Within r2SCAN+rVV10, C2H8Br2N2Zn [Ima2, #46] is found to have an E(VB) − E(VB−1) of 0.00 eV.
CaHfSi2O7 [C2, #5] was studied in r2SCAN, where its E(VB) − E(VB−1) equals 0.14 eV.
BaSiO3 [C2/c, #15] was studied in r2SCAN, where its E(VB) − E(VB−1) equals 0.00 eV.
Within r2SCAN+rVV10, Sc2Cl3 [C2/m, #12] is found to have an E(VB) − E(VB−1) of 0.21 eV.
BaPdO3 [P63cm, #185] was studied in r2SCAN, where its E(VB) − E(VB−1) equals 0.00 eV.
Within r2SCAN+rVV10, C15H23NO [C2, #5] is found to have an E(VB) − E(VB−1) of 0.02 eV.
RbPaNb2O8 [P-3m1, #164] was studied in r2SCAN, where its E(VB) − E(VB−1) equals 0.04 eV.
Na3SmTm2O6 [C2/m, #12] was studied in r2SCAN, where its E(VB) − E(VB−1) equals 0.00 eV.
Within r2SCAN+rVV10, Rb5AtCl4 [C2/m, #12] is found to have an E(VB) − E(VB−1) of 0.43 eV.
Within r2SCAN+rVV10, KPrSiSe4 [P21, #4] is found to have an E(VB) − E(VB−1) of 0.05 eV.
Within r2SCAN+rVV10, Fr2IF [P4/nmm, #129] is found to have an E(VB) − E(VB−1) of 0.00 eV.
Within r2SCAN+rVV10, Mo2Te3Se [P3m1, #156] is found to have an E(VB) − E(VB−1) of 0.39 eV.
Within r2SCAN+rVV10, C6H8ClNO [P21/c, #14] is found to have an E(VB) − E(VB−1) of 0.00 eV.
Within r2SCAN+rVV10, Cu2IBr [I-42d, #122] is found to have an E(VB) − E(VB−1) of 0.00 eV.
Within r2SCAN+rVV10, C2H6Cl3O2Ta [P-1] is found to have an E(VB) − E(VB−1) of 0.01 eV.
Within r2SCAN+rVV10, Rb2GaAlS4 [Fddd, #70] is found to have an E(VB) − E(VB−1) of 0.00 eV.